DFT results

A Te dopant on an O site in baddeleyite-type HfO2 (O site, CN = 4 (Hf), d_avg = 2.20 Å, M = 1 μB (q = +5), 0 μB (q = +4), metastable at q = +5) was studied in HISS (remark: it has rearranged away from the named sites; one charge is never the lowest (negative U); an unsure charge correction; such values missed their lab check), where its free-to-bound emission linewidth at 0 K (electron capture in charge state +5) equals 0.52 eV.